We ran r²SCAN on the (101) surface of NbW3Mo2 (P4/mmm) (12.0 Å film) and found that its electronic density of states near the Fermi level (within about 0.2 eV) is 0.601 states/eV per atom.
When Sb substituting for Ga in chalcopyrite CuGaTe2 (I-42d) (1 in 10) is calculated with AM05 (remark: doubtful: it includes the strain energy of another functional's geometry), the substitution energy is 1.66 eV.
When v(S)[0] in Na2SO3 (No. 147) (36-atom simulation cell, with respect to the elemental phases) is calculated with HSE06 (remark: doubtful: it includes the strain energy of another functional's geometry), the E_f is 10.75 eV.
When NiAs-type MgSe (11-20) (No. 194) (film thickness 11.5 Å) is calculated with GGA-PBEsol, the E_surf is 0.66 J/m^2.
We ran r²SCAN on v(Zr)[0] in Sc2ZrPd3 (No. 123) (24-atom simulation cell, with respect to the elemental phases) (remark: doubtful) and found that its E_f is 1.77 eV.
When Zn substituting for Al (next to 4 Co and 4 Ti) in TiTaCo2Al4 (P4mm) (6.25% Zn) is calculated with r²SCAN, the electronic density of states near the Fermi level (within about 0.4 eV) is 0.632 states/eV per atom.
When Hg(Ga) in Ni3Zn3Ga (No. 166) (substitution level 1/4) is calculated with SCAN+rVV10 (remark: doubtful: it includes the strain energy of another functional's geometry), the substitution energy is 1.16 eV.
We ran r²SCAN+rVV10 on VMo2CrN4 (11-20) (No. 187) (film thickness 6.9 Å) and found that its electronic density of states near the Fermi level (within about 0.2 eV) is 0.650 states/eV per atom.
We ran GGA-PBEsol on v(Sr)[0] in Sr2Ir3CuGa4 (No. 115) (30-atom simulation cell, with respect to the elemental phases) and found that its E_f is 3.64 eV.
When MgCo6P4 (No. 187) is calculated with GGA-PBEsol, the electronic density of states near the Fermi level (within about 0.4 eV) is 0.566 states/eV per atom.
We ran GGA-PBEsol on MnFe3 (0001) (No. 194) (film thickness 9.7 Å) (remark: doubtful) and found that its WF is 5.25 eV.
When Cu2SiSe3 (Cm) is calculated with HSE06, the calculated band gap is 0.59 eV.
When Cl(Se) (site 2 of 4) in Cd5Hg3S4Se4 (No. 160) (substitution level 1/12) is calculated with r²SCAN, the lattice parameter a is 4.262 Å, the c-axis length is 84.05 Å, the ⟨d⟩ from the doped site to its 4 NNs is 2.920 Å and the per-atom volume change ΔV/V0 is 0.837 %.
When Cd2SnO4 (No. 55) is calculated with HSE06, the calculated largest energy gap near the Fermi level is 2.087 eV and the calculated energy of the lowest unoccupied state relative to the highest occupied state is 2.087 eV.
We ran LDA on Ti5In2Sn (100) (No. 139) (film thickness 10.3 Å) and found that its WF is 4.30 eV.
We ran vdW-DF3-opt2 on the (100) surface of YZn2Ga2 (I4/mmm) (6.1 Å film) and found that its calculated band gap is 0.00 eV.